Compound; Symmetry; Method; Total magnetic moment per atom [μ_B/atom]
Ba1 Fe2 O1 S2; Pmmn, No. 59; DFT (LDA); 1.14
Co5 Si4 Y2; Cmce, No. 64; DFT-PBE; 0.00